Calculated properties

OFR2 predicts that a neutral missing Y atom in InYAl2N4 in P3m1 (biaxial ε_∥ = +3%, (0001) plane in the ordered lattice's basis, cell size 32 atoms) has a maximum local spin moment of 0.530 μ_B.
GGA-PBEsol predicts that MgIrGe in P-62m has a formation energy per atom of -0.44 eV/atom.
vdW-DF3-opt2 gives Ca5N2Se2 in C2/m a cell volume per atom of 21.5 Å³/atom.
GGA-PBEsol predicts that a (0 1 0)-oriented Zr2CoGe surface in P21/m (11.2 Å thick film) has a DOS within ~0.2 eV of E_F of 0.853 states/eV per atom.
HSE12 predicts that a (0 0 1)-oriented ullmannite-type IrBiTe surface (13.0 Å thick film) (remark: doubtful: it includes the strain energy of another functional's geometry) has a specific surface energy of 0.97 J/m^2.
r²SCAN predicts that Ba6Pt2Au in P-31m has an a of 8.034 Å and a lattice constant c of 7.671 Å.
SevenNet-0 (machine-learned potential) gives a neutral As-on-P antisite (site 4 of 4) in Al2PAs in R3m (48-atom cell, chemical potentials of the pure elements) a formation enthalpy of 0.26 eV.
HSE predicts that a (11-20)-oriented MgTi2C surface in R3m (4.6 Å thick film) has a DOS within ~0.2 eV of E_F of 0.619 states/eV per atom.
r²SCAN gives L21 ThAu2In an a of 7.145 Å, a mass density of 13.49 g cm⁻³, an average nearest-neighbor distance of 3.094 Å and a separation of the closest pair of atoms of 3.094 Å. In the lab, it shows a = 7.07 Å (Heusler-type ordered CsCl-type, 300 K, cubic, doubled Heusler-type cell, X-ray diffraction).
MACE-MPA-0 (machine-learned potential) predicts that a neutral Te-on-Se antisite (site 1 of 4) in Mn3Se4Te2 in P3m1 (36-atom cell, from the pure elements) (remark: doubtful: it includes the strain energy of another functional's geometry) has a formation enthalpy of 0.32 eV.
PBEsol+DMFT predicts that Al substituting for Ni in Co2NiAg in P4/mmm (1 in 8) has a largest long-lived d-shell local moment in the paramagnetic state of 1.562 μ_B and a highest instantaneous on-site magnetic moment of the d electrons of 1.838 μ_B.
HSE predicts that substitutional Cl on the N site (site 1 of 2) in orthorhombic BeSiN2 in Pna21 (dopant: Cl, 6.25%) has an a of 5.075 Å, a b-axis length of 5.792 Å, a lattice constant c of 4.759 Å, an average distance from the impurity site to the 4 nearest atoms of 2.228 Å and a relative variation of the volume per atom of 5.573 %.